First-principles data

With PBE0@PBE, we obtain for KLaHf₂O₆ [Pmm2, #25] a calculated smallest direct gap of 6.628 eV.
With PBEsol0, we obtain for W2S3Se [P3m1] (at 3 GPa) a calculated smallest direct gap of 2.634 eV.
With HSE06@PBE, we obtain for InGa₂N₃ [P3m1, #156] (+3% (0001) biaxial strain, out-of-plane dimension fixed) a calculated smallest direct gap of 1.283 eV.
With HSE06@PBE, we obtain for Zn3SO2 [Cmc21] (+0.5% biaxial strain in the (001) plane) a calculated smallest direct gap of 2.651 eV.
With HSE06@PBE, we obtain for Ge2SnSiO8 [P1] (-1.5% biaxial strain in the (001) plane) a calculated smallest direct gap of 5.214 eV.
With HSEsol, we obtain for Al₃As₂PO₁₂ [C2, #5] (+1.6% strain applied along the [001] axis) a calculated smallest direct gap of 5.981 eV.
With PBE0, we obtain for ScInGaN₃ [Cm, #8] a calculated smallest direct gap of 3.231 eV.
With DFT-PBE, we obtain for NaLiH2 [P4/mmm] (+1% biaxial strain in the (001) plane) a calculated smallest direct gap of 3.935 eV.
With GW (G0W0 from PBE), we obtain for rutile-type BeF₂ [P4₂/mnm, #136] a calculated smallest direct gap of 13.24 eV.
When unstrained MgTe (zincblende, F-43m) is measured, the band gap is 3.4 eV (direct, low temperature). Calculations on NiAs-type MgTe [P63/mmc] (+1% biaxial strain in the (10-10) plane) with GW (G0W0 from PBE) yield a calculated smallest direct gap of 3.016 eV.
Calculations on Ga₂AlP₃ [Cc, #9] (uniaxial strain ∥ [001]: +2.25%, transverse dimensions constant) with HSE06@PBE yield a calculated smallest direct gap of 2.739 eV.
When unstrained CsCl (CsCl type, Pm-3m) is measured, the band gap is 8.3 eV (mostly low-temperature values). With HSE06@PBE, we obtain for CsCl [Pm-3m, #221] (using the CsBr cell parameters) a calculated smallest direct gap of 5.766 eV.
Experiment gives ZrO2 (tetragonal, P42/nmc) a smallest direct gap of 5.87 eV (film, nanostructure, 5 nm layers in Al2O3 nanolaminate, Al2O3 absorption subtracted, optical transmission and reflection). With DFT-PBEsol, we obtain for tetragonal ZrO₂ (+1.2% (001) biaxial strain) a calculated smallest direct gap of 3.865 eV.
With DFT-PBE, we obtain for KLuS₂ [R-3m, #166] (at p = 1 GPa) a calculated smallest direct gap of 3.127 eV.
Calculations on GeC₃O₈ [C2, #5] with DFT-HSE06 yield a calculated smallest direct gap of 6.314 eV.
With GW (G0W0 from LDA), we obtain for Be2C [Fm-3m] a calculated smallest direct gap of 5.418 eV.